Calculated properties

At the r2SCAN+rVV10 level, the etch reaction CoCl2(s) + 2 HI(g) → CoI2(g) + 2 HCl(g) of CoCl₂ (bulk) (space group R-3m) shows an overall reaction energy per atom removed of 1.91 eV.
At the rev-vdW-DF2//r2SCAN+rVV10 level, the reaction Li* + F* + HBr(g) → Li vacancy + LiBr(g) + HF(g) at a top Li atom (originally bonded to 5 F) on LiF(100) facet (1.18 nm² supercell) (remark: r2SCAN+rVV10 missed its lab check on which materials etch) shows an overall reaction energy per atom removed of 3.41 eV.